Calculated properties

With WC, we obtain for P substituting for Si (next to 4 Ge) in Si2CGe in Pmm2 (6.25% P) a DOS within ~0.4 eV of E_F of 0.159 states/eV per atom.
Experimentally, LiGaS2 (Pna21) has a density of 2.94 g/cm³ (calculated X-ray density). Calculations on LiGaS2 in R3m with DFT-PBEsol yield a unit-cell edge length a of 3.791 Å, a c-axis length of 19.26 Å, a calculated density of 2.926 g/cm3 and an average distance between S and its 4 nearest neighbours of 2.354 Å.